Calculated properties

GGA-PBEsol gives a substitutional bromine impurity at the sulfur site (site 1 of 5) in 15R-ZnS (substituted fraction x = 1/15) a ΔE_sub of 2.11 eV.
r2SCANh gives Fe substituting for Cu in Cu2HgSiS4 (space group Pmn21) (1 in 8) a theoretical maximum bandgap in the neighbourhood of the Fermi energy of 0.583 eV, a theoretical highest occupied to lowest unoccupied eigenvalue gap of 0.407 eV, a total spin moment per cell of 3 μ_B and a maximum atom-resolved spin moment of 2.776 μ_B.
HSE gives SrPdAg (space group No. 74) a theoretical E_g of 0.00 eV.
GGA-PBEsol gives La3NdS4F4 (space group I4mm) a net spin moment of 0.25 μ_B/atom.
WC predicts that WC-type HfS (space group P-6m2) has a DOS within ~0.2 eV of E_F of 0.070 states/eV per atom.
r2SCAN+rVV10 gives the (110) surface of K2NiF6 (space group Fm-3m) (11.4 Å film) an ionization potential (IP) of 8.59 eV.
LDA predicts that 2H-CuGaO2 has a theoretical maximum bandgap in the neighbourhood of the Fermi energy of 0.837 eV and a theoretical highest occupied to lowest unoccupied eigenvalue gap of 0.837 eV. In the lab, CuGaO2 (phase not stated) shows an optical gap of 3.6 eV (direct absorption edge, at F and L points).
HSE predicts that KZrO3 (space group C2/m) (remark: doubtful: two programs disagree under PBEsol) has a heat of formation of -2.58 eV per atom.
rVV10 predicts that Re substituting for Sn in SnSb2Te4 (space group R-3m) (1 in 4) has a total spin moment per cell of 1 μ_B and a maximum atom-resolved spin moment of 0.688 μ_B.
HSE predicts that CaGa4O7 (space group No. 15) (remark: doubtful: it includes the strain energy of another functional's geometry) has a heat of formation of -2.19 eV per atom.
r2SCAN+SOC predicts that the (010) surface plane of HfRhSi (space group No. 62) (7.8 Å thick film) has a vacuum work function of 4.45 eV.
GGA-PBEsol predicts that a neutral niobium-site vacancy (site 1 of 3) in ordered HfTa0.5Nb1.5N3 (space group No. 156) (48-atom host supercell, chemical potentials taken from the elemental phases) has an E_form of 2.94 eV.
GGA-PBEsol predicts that Ag4Al3 (space group R3) has a DOS within ~0.4 eV of E_F of 0.307 states/eV per atom.
PBEsol+DMFT predicts that a neutral Ca vacancy in CaPd2O4 (space group I41/a) (28-atom cell) has a highest long-lived on-site d-electron moment in the paramagnetic (PM) phase of 0.250 μ_B and a largest equal-time local magnetic moment of any d shell of 1.239 μ_B.
HSE03 gives RbAlF2Cl2 (space group No. 123) a theoretical E_g of 6.22 eV.
r²SCAN gives Sr5Sb4O15 (space group No. 164) (remark: doubtful: the gap is so narrow that the bands may be inverted) a direction-averaged hole mass m_h (harmonic mean) of 1.518 m₀.
r2SCAN+SOC gives a substitutional antimony impurity at the palladium site in L12 PdCu3 (substituted fraction x = 1/8) (remark: doubtful: it includes the strain energy of another functional's geometry) a ΔE_sub of 0.61 eV.
BLYP predicts that CuPd5AuSn (space group No. 38) (remark: doubtful: it includes the strain energy of another functional's geometry) has a heat of formation of -0.15 eV per atom.
r²SCAN gives K4MnBr6 (space group No. 167) a lattice constant a of 12.65 angstrom and a c-axis length of 15.61 angstrom. In the lab, it shows a = 12.68, c = 15.53 Å (K4CdCl6 type, X-ray powder diffraction).
r²SCAN gives GeSc2Te4 (space group No. 119) a heat of formation of -0.94 eV per atom.
PBEsol+SOC gives a substitutional cobalt impurity at the copper site in Pt7Cu (space group No. 225) (substituted fraction x = 1/4) a DOS within ~0.4 eV of E_F of 1.164 states/eV per atom, a total spin moment per cell of 4.294 μ_B, a maximum atom-resolved spin moment of 2.119 μ_B and a max. abs. orbital moment on a single atom of 0.066 μ_B.
HSE predicts that the (11-20) surface of BaGa (space group P63/mmc) (16.8 Å film) (remark: doubtful: it includes the strain energy of another functional's geometry) has a surface energy σ of 0.55 J/m2.
vdW-DF2 gives BaO (space group No. 194) (remark: doubtful: it includes the strain energy of another functional's geometry) a heat of formation of -2.88 eV per atom. Measurements on BaO (Fm-3m) find a formation enthalpy of -553.5 kJ/mol, or -2.868 eV/atom.
rSCAN gives MgTa2O6 (space group No. 12) (remark: doubtful) an electron band mass of 1.65 m₀.